With HSE06, we obtain for the O–Al complex (O(i)–Al(La)) in A-type La2O3 (charge +1, spin 1/2, about C1 symmetry, nucleus: La with 8 O at 2.31 to 2.97 Å, 2.97 Å from the atom with the most spin) (remark: the isotropic part lacks core polarization) a ¹³⁹La Fermi contact hyperfine coupling of -12.1 MHz and a b(¹³⁹La) (A∥ = a_iso + 2b) of -1.84 MHz.